compound  system  functional  remark  result
S substituting for Ti at the (113) twin boundary in C54 TiSi2  1.4 solute atoms per nm², with a the shortest axis and c the longest  DFT-r2SCAN  -  minimum S-Si internuclear distance 2.41 angstrom; minimum S-Ti internuclear distance 2.47 angstrom; net Bader charge of the S solute atom -1.12 e; grain boundary expansion relative to the clean boundary, measured along the boundary normal 0.06 angstrom
RP-phase Ba2ZrO4  P42/ncm symmetry, relaxed to zero stress, a ≤ b along the ideal RP parent axes  DFT (LDA)  the same calculation in PBEsol on the r2SCAN+rVV10 structure missed its lab check; functionals give different space groups  clamped-ion permittivity ε_∞,a 4.52; ε_∞ along b 4.52; ε_∞ (E ∥ c) 4.66